DFT results

CO2-adsorbed α-cristobalite SiO2 (101) surface, 4.9 single silanol groups/nm² (adsorbed without dissociation, 0.61/nm²) was studied in RPBE-D3//r2SCAN+rVV10 (remark: the same calculation in r2SCAN+rVV10 missed its lab check), where its adsorption energy E_ads (negative = exothermic) equals -0.21 eV.
SiH3(NiPr2) adsorbate on a bare α-Al2O3(0001) slab (adsorbed without dissociation, 0.73/nm²) was studied in rev-vdW-DF2//r2SCAN+rVV10 (remark: not checked against measurements; at best metastable, as a reacted form is lower in r2SCAN+rVV10), where its adsorption energy E_ads (negative = exothermic) equals -1.72 eV.
SOCl2 adsorption on Si(100)-2×1 with a single H on each atom of every dimer (adsorbed without dissociation, 0.85/nm²) was studied in rev-vdW-DF2//r2SCAN+rVV10 (remark: not checked against measurements; at best metastable, as a reacted form is lower in r2SCAN+rVV10), where its adsorption energy E_ads (negative = exothermic) equals -0.32 eV.
Within ωB97M-V//r2SCAN+rVV10, HCOOH on hydroxyl-covered monoclinic HfO2 (-111) with μ1-OH, bridging OH and H2O densities of 2.3, 2.3 and 2.3 nm⁻², respectively (adsorbed without dissociation, 0.76/nm²) (remark: not checked against measurements; at best metastable, as a reacted form is lower in r2SCAN+rVV10) is found to have an adsorption energy E_ads (negative = exothermic) of -1.24 eV.